TaRu2 intermetallic (I4/mmm), (105) surface | r²SCAN+rVV10 | vacuum work function 4.66 eV
holmium iridium silicide (Ho2Ir2Si) (Immm), (001) surface | DFT (r2SCAN) | vacuum work function 2.50 eV
RhCu2Ga7 (P4/mnc), (103) surface | DFT (r2SCAN) | vacuum work function 4.49 eV
Hf4CO (0001) (R-3m) | r²SCAN+rVV10 | vacuum work function 4.15 eV